formula	space group	system	theory	energy difference ΔE with respect to the unstrained lattice [meV atom⁻¹]	average in-plane stress (σ_xx + σ_yy)/2 (tensile > 0) [GPa]
Cd₂HgZn₃S₆	P3m1	biaxially strained by -2% in the (101̄0) plane	r²SCAN	5.942	-2.123
ordered In₀.₅Al₀.₅P₀.₅As₀.₅	R3m	biaxially strained by +1% in the (0001) plane	GGA-PBEsol	2.083	1.437